Calculations on the reaction O-Sn(NMe2)(OH)2* + H2O → O-Sn(OH)3* + HNMe2 (co-reactant's ligand exchange; following O-H* + Sn(NMe2)4 → O-Sn(NMe2)3* + HNMe2 and then O-Sn(NMe2)3* + H2O → O-Sn(NMe2)2(OH)* + HNMe2 and then O-Sn(NMe2)2(OH)* + H2O → O-Sn(NMe2)(OH)2* + HNMe2; the grafted Sn is bonded to one O of the surface) on (101) surface of α-cristobalite SiO2 with 4.9 Q³ silanols per nm² (lateral cell size 1.63 nm²) with r2SCAN+rVV10 yield a zero-point correction to the activation barrier (from the adsorbed state) of -0.10 eV, a zero-point correction to the transition-state energy (relative to the separated reactants) of 0.01 eV, a zero-point correction to the adsorption energy before reaction of 0.11 eV and a zero-point correction to the reaction energy (from the separated reactants to the separated products) of 0.07 eV.